Simulation summary

Q: What does HSE give for Lu₂Te₃ (Fddd)?
A: The calculated E_gap is 1.23 eV.

Q: What does DD-RSH-CAM give for Si?
A: The calculated E_gap is 1.08 eV.
Measurements on it find a band gap of 1.11 eV (diamond, 298 K).

Q: What does r²SCAN give for Sc₆MnBi₂ (P-62m)?
A: The calculated E_gap is 0.00 eV.

Q: What does HSE give for TlNbTeO₆ (Ima2)?
A: The calculated E_gap is 4.18 eV.

Q: What does r²SCAN0 give for Al₉Si₂O₁₆(BO₃) (Pmn2₁)?
A: The calculated E_gap is 8.13 eV.

Task: estimate the HSE result for KSi (I41/acd).
Answer: calculated E_gap 1.76 eV

Task: estimate the r²SCAN result for GaIrO₄ (I4₁md).
Answer: calculated E_gap 0.00 eV

Task: estimate the HSEsol result for LaGaTe₂ (Cmcm).
Answer: calculated E_gap 0.00 eV

Q: What does HSE give for Mg₃WO₆ (P2₁/c)?
A: The calculated E_gap is 4.66 eV.

Task: estimate the r²SCAN result for Ca₄HfN₄ (P-1).
Answer: calculated E_gap 1.63 eV

Task: estimate the HSE result for SrGeSe₂ (P2₁/c).
Answer: calculated E_gap 1.99 eV

Task: estimate the HSE result for ordered InSb₀.₇₅P₀.₂₅ (Pmm2).
Answer: calculated E_gap 0.27 eV